formula & space group & theory & result \\
\hline
monoclinic PbIn2Br8 & C2/c & r2SCAN+rVV10 & theoretical energy gap 3.0 eV \\
monoclinic K2BaPuO6 & P21/c & DFT (r2SCAN) & 3p-projected electron count per K site in the occupied bands 6.0; occupied K 3p band centre relative to the VBM -11.82 eV; 5p-projected electron count per Ba site in the occupied bands 5.9; occupied Ba 5p band centre relative to the VBM -10.38 eV; 6d-projected electron count per Pu site in the occupied bands 1.7; occupied Pu 6d band centre relative to the VBM -3.04 eV \\